An O atom (bonded to 3 In at 2.06 to 2.16 Å) in am-In2O3 (pristine, quenched model 4) was studied in LAK on r²SCAN geometries (remark: such values missed their lab check; a learned potential made the glass), where its oxygen-17 quadrupolar coupling C_Q equals 4.00 MHz.
A pair made of a Si vacancy and an O antisite on the N site in sinoite (disilicon dinitride oxide) (charge -2, spin 1/2, about C1 symmetry, nucleus: Si with 1 O at 1.63 Å and 3 N at 1.66 to 1.73 Å, 1.66 Å from the atom with the most spin) was studied in HSE06 (remark: the isotropic part lacks core polarization), where its weakest principal silicon-29 hyperfine coupling equals 22.1 MHz, its ²⁹Si A-tensor principal component of second-largest magnitude equals 27.3 MHz and its largest-magnitude principal value of the ²⁹Si hyperfine tensor equals 27.8 MHz.
Within optB88-vdW//r²SCAN+rVV10, the reaction phenol → C6H5O* + H* (by C-H scission, with the H going to the surface's N) on clean TiN(100) (cell footprint 1.16 nm²) (remark: not checked against measurements) is found to have a reaction energy with the products still adsorbed, referenced to the separated reactants of 0.11 eV.
Ta6S (P-1) (r2SCAN structure, axes a < c < b) was studied in HSE06, where its average carrier speed at the Fermi level equals 3.05 ×10⁵ m/s.